{"compound": "low-density non-crystalline InGaZnO4 (mass density 4.75 g/cm³)", "system": "In atom (bonded to 6 O; 2.61 Å from the defect) at interstitial H (charge -1; as a hydroxyl; nearest metals In at 2.6 Å, Zn at 2.7 Å, In at 2.7 Å, Ga at 3.0 Å and Ga at 3.1 Å)", "method": "HSE06 on r2SCAN geometries", "remark": "such values missed their lab check, which had only other elements; a learned potential made the glass; metals trap two of the electrons, and in HSE06 such forms are almost never as stable as charge +1", "quadrupole coupling C_Q of ¹¹⁵In [MHz]": 288}
{"compound": "amorphous In-Ga-O with In:Ga = 3:1", "system": "In atom (bonded to 5 O at 2.08 to 2.22 Å), defect-free, quenched sample 2", "method": "HSE06 on r2SCAN geometries", "remark": "such values missed their lab check, which had only other elements; a learned potential made the glass", "quadrupole coupling C_Q of ¹¹⁵In [MHz]": 153}
{"compound": "a-InGaZnO (In:Ga:Zn = 3:1:1)", "system": "In atom (bonded to 5 O and 1 H; to 6 O without the defect; 2.01 Å from the defect) at an O vacancy holding one H (charge -1; as H on metal; the missing O was bonded to 2 In and 2 Zn; nearest metals Zn at 2.0 Å, In at 2.3 Å, In at 2.4 Å, Ga at 2.5 Å and Zn at 2.6 Å)", "method": "HSE06 on r2SCAN geometries", "remark": "such values missed their lab check, which had only other elements; a learned potential made the glass; it may ionize in a larger cell; metals trap two of the electrons, and in HSE06 such forms are almost never as stable as charge +1", "quadrupole coupling C_Q of ¹¹⁵In [MHz]": 170}
{"compound": "amorphous In2O3", "system": "In atom (bonded to 5 O at 2.07 to 2.33 Å), defect-free, quenched sample 1", "method": "r2SCAN with semicore states", "remark": "such values missed their lab check, which had only other elements; a learned potential made the glass", "quadrupole coupling C_Q of ¹¹⁵In [MHz]": -272}
{"compound": "amorphous In-Ga-Zn oxide (In:Ga:Zn = 10:1:1)", "system": "In atom (bonded to 6 O at 2.08 to 2.32 Å), defect-free, quenched sample 2", "method": "r2SCAN with semicore states", "remark": "such values missed their lab check, which had only other elements; a learned potential made the glass", "quadrupole coupling C_Q of ¹¹⁵In [MHz]": 265}
{"compound": "amorphous In-Ga-Zn oxide (In:Ga:Zn = 2:1:1)", "system": "In atom (bonded to 6 O at 2.17 to 2.59 Å), defect-free, quenched sample 7", "method": "LAK on r2SCAN geometries", "remark": "such values missed their lab check, which had only other elements; a learned potential made the glass", "quadrupole coupling C_Q of ¹¹⁵In [MHz]": 163}
{"compound": "amorphous In-Zn-O with In:Zn = 1:1", "system": "In atom (bonded to 6 O; 3.93 Å from the defect) at interstitial H (charge -1; as a hydroxyl; nearest metals Zn at 2.4 Å, Zn at 2.6 Å, Zn at 2.7 Å, Zn at 2.7 Å and Zn at 2.9 Å)", "method": "r2SCAN", "remark": "such values missed their lab check, which had only other elements; a learned potential made the glass; it may ionize in a larger cell; metals trap two of the electrons, and in HSE06 such forms are almost never as stable as charge +1; includes a lasting rearrangement of the glass", "quadrupole coupling C_Q of ¹¹⁵In [MHz]": 218, "field-gradient asymmetry η": 0.30}
{"compound": "amorphous In-Ga-Zn oxide (In:Ga:Zn = 3:1:2)", "system": "In atom (neighbours O at 2.08, 2.13, 2.27, 2.29 and 2.32 Å; H at 1.95 Å; nearest metal Zn at 3.18 Å; 1.95 Å from the defect) at an O vacancy holding one H (charge +1; as H on metal; the missing O was bonded to 4 In; nearest metals In at 2.1 Å, In at 2.3 Å, In at 2.3 Å, In at 2.5 Å and Ga at 3.5 Å)", "method": "HSE06 on r2SCAN geometries", "remark": "such values missed their lab check, which had only other elements; a learned potential made the glass", "quadrupole coupling C_Q of ¹¹⁵In [MHz]": 267, "field-gradient asymmetry η": 0.69}
{"compound": "amorphous In-Ga-Zn oxide (In:Ga:Zn = 4:1:1)", "system": "In atom (neighbours O at 2.07, 2.11, 2.13, 2.19 and 2.27 Å; nearest metal In at 3.13 Å; 3.12 Å from the defect) at interstitial H (charge +1; as a hydroxyl; nearest metals In at 2.7 Å, In at 2.8 Å, In at 2.9 Å, In at 3.0 Å and In at 3.1 Å)", "method": "LAK on r2SCAN geometries", "remark": "such values missed their lab check, which had only other elements; a learned potential made the glass; includes a lasting rearrangement of the glass", "quadrupole coupling C_Q of ¹¹⁵In [MHz]": 291, "field-gradient asymmetry η": 0.66}